With MACE-MPA-0 (machine-learned potential), we obtain for HfTa₂AlC₂ (P6₃/mmc) a ΔE_f of -0.72 eV per atom.
With DFT (LDA), we obtain for PdNiGe₂ (P2₁/m) (remark: doubtful: it includes the strain energy of another functional's geometry) a ΔE_f of -0.43 eV per atom.
Calculations on Zr₃Nb₂TaGe₄ (P2/m) with MS-PBEl (remark: doubtful: it includes the strain energy of another functional's geometry) yield a ΔE_f of -0.71 eV per atom.
Calculations on In₂AlAs₂Sb (Cm) with SG4 yield a ΔE_f of -0.12 eV per atom.
Calculations on Ti₃GaC (P4/mbm) with DFT (r2SCAN) yield a ΔE_f of -0.74 eV per atom.
Calculations on AgTlO2 (R-3m) with hybrid DFT (HSE06) (remark: doubtful: it includes the strain energy of another functional's geometry) yield a ΔE_f of -0.40 eV per atom.
With PET-OMat-S (machine-learned potential), we obtain for NiAs-type NbS (P63/mmc) a ΔE_f of -0.90 eV per atom.
Calculations on SrPt₂In₂ (P2₁/m) with hybrid DFT (HSE06) yield a ΔE_f of -0.81 eV per atom.
Calculations on Mg₃YSc₃ (P6₃/m) with r²SCAN+D3(BJ)-ATM yield a ΔE_f of 0.00 eV per atom.
Calculations on Cd₄Zn₂SeS₃Te₂ (Cm) with MACE-MPA-0 (machine-learned potential) yield a ΔE_f of -0.53 eV per atom.
Calculations on Sr₅CaZn₄ (P4/mmm) with rev-vdW-DF2 (remark: doubtful: it includes the strain energy of another functional's geometry) yield a ΔE_f of -0.19 eV per atom.
With hybrid DFT (HSE06), we obtain for Mg3Ru2PtSn3 (P-62m) (remark: doubtful: it includes the strain energy of another functional's geometry) a ΔE_f of -0.37 eV per atom.
With r²SCAN+SOC, we obtain for YWN3 (Ama2) (remark: doubtful: it includes the strain energy of another functional's geometry) a ΔE_f of -1.18 eV per atom.
Calculations on Hf₂Mo₃Ge₄ (P2₁/c) with r²SCAN+D3(BJ) yield a ΔE_f of -0.44 eV per atom.
With DFT (r2SCAN), we obtain for SrCaWO₅ (P1) a ΔE_f of -2.91 eV per atom.
With DFT (PBEsol), we obtain for CdZn₄Se₂Te₃ (R3m) a ΔE_f of -0.46 eV per atom.